DFT results

Task: estimate the r²SCAN result for Nb-doped Σ9 (221)[1-10] symmetric tilt grain boundary in bcc Mo (area per solute atom of 0.89 nm²) (remark: this method missed its lab check).
Answer: segregation energy at the most stable site, relative to a substitutional site in bulk Mo (negative = favorable segregation) -0.50 eV